Calculated properties

When trigonal dititanium carbide [P-3m1] is calculated with rMS-RPBEl (remark: doubtful: it includes the strain energy of another functional's geometry), the relative energy vs. the Fd-3m polymorph is 43.16 meV atom⁻¹.

We ran PET-OMat-S (machine-learned potential) on NiAs-type IrSn [P63/mmc] (at 6 GPa) and found that its frequency of the lowest Γ-point optical mode (negative values denote imaginary frequencies) is 108.1 cm⁻¹.

We ran GGA-PBEsol on cubic LiZrPdGa [F-43m] and found that its formation enthalpy is -0.67 eV per atom.

We ran LDA on MgLaScCd [F-43m] and found that its average DOS within approximately ±0.2 eV of the Fermi level is 1.176 states/eV per atom and its Fermi-surface average of vF is 2.653 10⁵ m/s.

We ran GGA-PBEsol on trigonal Sn2Pb9Si [P3m1] (remark: without LO-TO splitting) and found that its highest phonon wavenumber at q = 0 (without LO–TO splitting) is 261 cm⁻¹.

When orthorhombic Pt5Pb [Cmmm] is calculated with HSE06, the frequency of the lowest Γ-point optical mode (negative values denote imaginary frequencies) is 57.70 cm⁻¹.

We ran BEEF-vdW on triclinic CuAgCdGeS3Se [P1] and found that its formation energy referenced to the Cm phases of Ag2CdGeS3Se and Cu2CdGeS3Se is 1.871 meV atom⁻¹.

When orthorhombic TiVNb2O8 [Immm] is calculated with GGA-PBEsol, the net magnetic moment μ is 0.20 Bohr magnetons per atom.

We ran SevenNet-l3i5 (machine-learned potential) on tetragonal Zr2CB [P4mm] and found that its stiffness matrix element C44 is 85.60 GPa, its polycrystalline Poisson's ratio ν (Hill average) is 0.249, its longitudinal wave velocity of the polycrystalline aggregate is 7.745 km s⁻¹, its polycrystalline shear wave velocity is 4.475 km s⁻¹ and its elastic-constant Debye temperature TD is 615.0 K.

We ran SG4 on orthorhombic WMoRuPt [Ama2] (in the unit cell of NbMoRuPt) and found that its calculated E_gap is 0.00 eV.

We ran GGA-PBEsol on tetragonal Nb5MoSn2 [P-4m2] and found that its compression modulus is 187 GPa.

When tetragonal Ge9Si [I-4] is calculated with MACE-MPA-0 (machine-learned potential), the stiffness matrix element C44 is 54.81 GPa, the polycrystalline Poisson's ratio ν (Hill average) is 0.259, the HV (empirical estimate) is 6.526 GPa, the longitudinal wave velocity of the polycrystalline aggregate is 5.192 km s⁻¹, the polycrystalline shear wave velocity is 2.963 km s⁻¹ and the elastic-constant Debye temperature TD is 344.7 K.

When hexagonal SrIr3Ga2 [P6/mmm] is calculated with r²SCAN, the volumetric mass density is 12.57 g/cm^3, the mean NN distance is 2.652 Å, the a-axis lattice constant is 5.604 Å, the lattice parameter c is 3.905 Å and the ⟨d⟩ from the Ir site to its 8 NNs is 2.669 Å.

When trigonal RbNaCdF6 [P312] ([11-20], [0001] shear strain component = +3%) is calculated with SCAN+rVV10, the average DOS within approximately ±0.2 eV of the Fermi level is 1.207 states/eV per atom, the strain energy Es is 0.654 meV atom⁻¹ and the tangential stress is 0.398 GPa.

When orthorhombic WPt [Amm2] is calculated with GGA-PBEsol, the frequency of the lowest Γ-point optical mode (negative values denote imaginary frequencies) is 116.1 cm⁻¹.

When tetragonal NiCu8 [I4/mmm] is calculated with PET-OMat-S (machine-learned potential), the volume per atom is 11.6 Å³/atom.